Calculations on interstitial Ag in B4C (Cm) with DD-RSH-CAM (remark: a lower state may be missing; less sure for a partly filled d or f shell; this method missed its lab check) yield a (1+/1−) defect level above the top of the valence band of 2.76 eV and a (1+/1−) defect level below the bottom of the conduction band of 1.26 eV.

With binary-encounter-Bethe (BEB) theory on G0W0 levels//ωB97X-D3(BJ), we obtain for gaseous GeCl3(NSi2H6) (name: trichloro(disilylamino)germane) (remark: not checked against measurements) a total ionization cross section at an incident electron energy of 12 eV of 0.165 Å², a total ionization cross section at an incident electron energy of 15 eV of 2.85 Å², a total ionization cross section at an incident electron energy of 20 eV of 8.74 Å², a total ionization cross section at an incident electron energy of 30 eV of 16.7 Å², a total ionization cross section at an incident electron energy of 50 eV of 22.4 Å² and a total ionization cross section at an incident electron energy of 70 eV of 23.2 Å².